Computed values

| compound | case | method | remark | q_B(reacting O, TS) from Bader charge analysis [e] | q_B(reacting H, TS) from Bader charge analysis [e] | q_B(reacting Hf, TS) from Bader charge analysis [e] | q_B(reacting Cl, TS) from Bader charge analysis [e] |
|---|---|---|---|---|---|---|---|
| amorphous SiO2 with 4.1 OH per nm² | reaction O-H* + HfCl4 → O-HfCl3* + HCl at a full inhibitor layer of acetic acid (bound by AcOH + OH* → C2H3O2* + H2O; 3.4 per nm²), 1.45 nm² cell | r²SCAN+rVV10 | one patch of a glass that a learned potential made; the slab has a lower form | -1.51 | 0.46 | 2.55 | -0.47 |